Simulation summary

## gas-phase ion-pair formation e⁻ + SiMe3(NCO) → SiMe3⁺ + NCO⁻ + e⁻
ωB97M-V//ωB97X-D3(BJ) results
remark: not checked against measurements
0 K thermochemical limit for the reaction: 7.99 eV

## dissociative electron attachment to gas-phase AlF(OH)2 yielding F⁻ and Al(OH)2
PBE0-D3(BJ)//ωB97X-D3(BJ) results
remark: not checked against measurements
0 K thermochemical limit for the reaction: 3.25 eV

## the gas-phase ion-pair formation e⁻ + Se(OH)(OiPr) → Se(OH)⁻ + OiPr⁺ (rearranged) + e⁻
r2SCAN-D4//ωB97X-D3(BJ) results
remark: not checked against measurements
0 K thermochemical limit for the reaction: 6.37 eV

## gas-phase dissociative ionization e⁻ + V(NMe2) → V + NMe2⁺ + 2 e⁻
B2GP-PLYP-D3(BJ)//ωB97X-D3(BJ) results
remark: not checked against measurements; a ground state's spin is unsure; the ion is taken intact, though it has a lower isomer
0 K thermochemical limit for the reaction: 11.61 eV

## the gas-phase ion-pair formation e⁻ + MoSCl2 → MoCl2⁺ + S⁻ + e⁻
B2GP-PLYP-D3(BJ)//ωB97X-D3(BJ) results
remark: not checked against measurements; spin-contaminated
0 K thermochemical limit for the reaction: 11.32 eV

## electron-induced dipolar dissociation of gaseous HOCO into H⁻ and CO2⁺, parent molecule: hydroxyformyl radical
r2SCAN-D4//ωB97X-D3(BJ) results
remark: not checked against measurements
0 K thermochemical limit for the reaction: 12.87 eV

## SOBr + Br⁺ + 2e⁻ channel in the electron ionization of gas-phase SOBr2
CCSD(T)//ωB97X-D3(BJ) results
remark: not checked against measurements
0 K thermochemical limit for the reaction: 13.25 eV

## gas-phase dissociative electron attachment e⁻ + SiH3(OMe) → SiH2(OMe) + H⁻
B2GP-PLYP-D3(BJ)//ωB97X-D3(BJ) results
remark: not checked against measurements
0 K thermochemical limit for the reaction: 3.33 eV

## the gas-phase ion-pair formation e⁻ + Se(SiMe3)Cl → SeCl⁻ + SiMe3⁺ + e⁻
r2SCAN-D4//ωB97X-D3(BJ) results
remark: not checked against measurements
0 K thermochemical limit for the reaction: 7.18 eV

## dissociative electron attachment to gas-phase Al(CF3)Cl2 forming CF3⁻ and AlCl2
r2SCAN-D4//ωB97X-D3(BJ) results
remark: not checked against measurements
0 K thermochemical limit for the reaction: 1.47 eV

## gas-phase dissociative ionization e⁻ + GaMe3(NHMe2) → GaMe2(NHMe2) + CH3⁺ + 2 e⁻
ωB97M-V//ωB97X-D3(BJ) results
remark: not checked against measurements
0 K thermochemical limit for the reaction: 13.12 eV

## the gas-phase dissociative electron attachment e⁻ + SiH(NHtBu)2 → Si(NHtBu)2 + H⁻
r2SCAN-D4//ωB97X-D3(BJ) results
remark: not checked against measurements
0 K thermochemical limit for the reaction: 1.22 eV